{"formula": "Co(CH3CH(CH3)NCHCNCH(CH3)CH3)(iPr-dad) adsorbed on Co/Si-terminated CoSi2(110)", "case": "iPr-dad: 1,4-diisopropyl-1,4-diazabutadiene", "xc": "rev-vdW-DF2", "net Bader charge of the adsorbate [e]": -2.10, "ΔΦ upon adsorption (1 adsorbate per 1.62 nm²) [eV]": -1.63, "highest harmonic wavenumber of the adsorbate [cm⁻¹]": 3066}
{"formula": "GaMe3 adsorbed on bare zinc-blende ZnS(110)", "case": "coverage 0.82 per nm², intact", "xc": "r2SCAN+rVV10", "net Bader charge of the adsorbate [e]": -0.02, "VL shift upon adsorption [eV]": -0.15}
{"formula": "NH2NH adsorbed on Ru(10-15) precovered with 1.8 acac per nm²", "case": "1.69 nm² cell, acac: acetylacetonate", "xc": "rev-vdW-DF2", "net Bader charge of the adsorbate [e]": -0.15, "work-function difference between the surface with and without the adsorbate [eV]": 0.00, "highest harmonic wavenumber of the adsorbate [cm⁻¹]": 3414}
{"formula": "SiH3CH3 adsorbed on Si-terminated tetragonal MoSi2(112) precovered with 3.6 (Cp) per nm²", "case": "1.65 nm² cell", "xc": "rev-vdW-DF2", "remark": "the search may have missed a lower arrangement of the layer", "net Bader charge of the adsorbate [e]": -0.01, "work-function difference between the surface with and without the adsorbate [eV]": -0.03, "highest harmonic wavenumber of the adsorbate [cm⁻¹]": 3026}
{"formula": "AlEt3 adsorbed on Si(111), with one Cl on each top Si atom", "case": "coverage 0.87 per nm², intact", "xc": "r2SCAN+rVV10", "net Bader charge of the adsorbate [e]": 0.01, "VL shift upon adsorption [eV]": 0.07}
{"formula": "NH3 adsorbed on the Ir(211) surface with 1.6 preadsorbed EtCp ligands per nm²", "case": "1.82 nm² cell", "xc": "rev-vdW-DF2", "net Bader charge of the adsorbate [e]": 0.19, "work-function difference between the surface with and without the adsorbate [eV]": -0.33, "highest harmonic wavenumber of the adsorbate [cm⁻¹]": 3447}
{"formula": "SiH2Cl adsorbed on Co/Si-terminated CoSi(100) precovered with 0.6 iPr-dad per nm²", "case": "1.56 nm² cell, iPr-dad: 1,4-diisopropyl-1,4-diazabutadiene", "xc": "rev-vdW-DF2", "net Bader charge of the adsorbate [e]": -0.10, "work-function difference between the surface with and without the adsorbate [eV]": 0.07, "highest harmonic wavenumber of the adsorbate [cm⁻¹]": 2104}
{"formula": "B2H6 adsorbed on bare GaAs(110)", "case": "coverage 0.74 per nm², intact", "xc": "r2SCAN+rVV10", "net Bader charge of the adsorbate [e]": 0.01, "VL shift upon adsorption [eV]": -0.22}